crystal  theory  remark  activation energy for migration of the Zr interstitial or interstitialcy along [0001] [eV]
Zr diffusion along the Σ7 (21-30)[0001] symmetric tilt grain boundary in hcp Ru  DFT-PBEsol  the same calculation in r2SCAN missed its lab check; may depend on the cell's width  4.26